DFT results

## amorphous InGaZnO4 of low density (5.24 g/cm³), O atom (bonded to 2 In and 2 Zn; 2.96 Å from the defect) at interstitial H (charge -1; as H on metal; nearest metals Zn at 1.6 Å, Zn at 1.7 Å, Ga at 2.7 Å, Zn at 3.1 Å and In at 3.1 Å)
r2SCAN results
remark: such values missed their lab check; a learned potential made the glass; usually not the lowest form at this charge
quadrupole coupling C_Q of ¹⁷O: -3.39 MHz
field-gradient asymmetry η: 0.72